Simulation summary

| Compound | System | Theory | Remark | log10 of the surface reaction rate constant relative to the adsorbed state, k in s⁻¹, T = 250 °C |
|---|---|---|---|---|
| methylated amorphous SiO2 with 2.8 Si-CH3/nm² and 1.4 OH/nm² (model of SiOCH) | reaction pyrrole → NC4H4* + H* (by N-H scission, opening one of the surface's Si-O bonds), 1.45 nm² surface unit cell, gas-phase pressure of 10 Pa | transition-state theory on HSE06-D3(BJ)//r²SCAN+rVV10 | r2SCAN+rVV10 missed its lab check on sticking probabilities; one patch of a glass that a learned potential made; the slab may have a lower form; with estimated vibrations | -8.0 |